Computed values

Co3Pt2 (P-3m1), +1.5% biaxial strain in the (0001) plane by PBEsol+DMFT → calculated band-gap energy 0.00 eV
Fe9Al2Pt (P-3m1) by PET-OMat-S (machine-learned potential) → formation enthalpy -0.14 eV atom⁻¹